Simulation summary

At the r2SCAN level, Ti4Ru7As6 (No. 229) shows a shear modulus μ of 84 GPa and a Young's modulus (Y) of 222 GPa.
At the r2SCAN level, PrCuIn (No. 189) shows a ρ of 7.74 g/cc, an E_hull (compound itself excluded from the hull) of -3 meV/atom and a total DOS at the Fermi energy of 0.61 per eV per atom.
According to r2SCAN, the (110) surface of tetragonal SiS2 (I-42d) has a surface formation energy of 0.7 J/m².
According to r2SCAN, LiCuSi (No. 194) has a minimum over directions of the r2SCAN phonon-limited resistivity ρ at 300 K of 15.58 μΩ·cm, a r2SCAN electrical resistivity anisotropy ratio (max/min) of 1.11, a ρph(77 K) from Ziman's formula with r2SCAN of 3.15 μΩ·cm, a phonon-limited (1/ρ)(dρ/dT) at T = 300 K from r2SCAN of 0.357 % per K, an electron transport lifetime τtr at 300 K (Drude model, r2SCAN) of 6.3 fs and a plasma energy ħω_p (r2SCAN) of 6.83 eV.
According to HSE06 with independent particles, at long wavelengths, Nb3O7F (No. 59) (wavelength: 193) has an independent-particle refractive index n(λ → ∞) from the HSE06 band structure of 2.10 and a long-wavelength birefringence in the independent-particle approximation with HSE06 bands of 0.209.
At the r2SCAN level, MgAl2Ti3O10 (Amm2) shows a shear modulus μ of 91 GPa and a Young's modulus (Y) of 235 GPa.
At the r2SCAN+rVV10 level, InGa2N3 (Pna21) shows an enthalpy of formation of -0.5 eV per atom.
At the r2SCAN level, a (001) slab of CaRhIr (No. 74) shows an E_vac − EF of 3.7 eV.
According to r2SCAN, TbNiC2 (No. 38) has a volume of 12 Å³ per atom.
According to r2SCAN, a (102) slab of In14O15 (No. 8) has a surface formation energy of 0.7 J/m².
At the r2SCAN+rVV10 level, KAgGaAlO4 (No. 4) shows an electron density-of-states effective mass of 0.41 m0, a density of states effective mass of holes mdh of 7.73 m0, a minimum energy separation to the next conduction band for states near the CBM of 3.35 eV, a m*e along the lightest axis of 0.40 m0, an electron effective mass in the heaviest direction of 0.43 m0 and an energy separation between the CBM and the opposite-spin conduction band edge of 0.00 eV.
According to r2SCAN, Sm2SbSi6N11 (No. 100) has a ρ of 5.05 g/cc and an E_hull (compound itself excluded from the hull) of 122 meV/atom.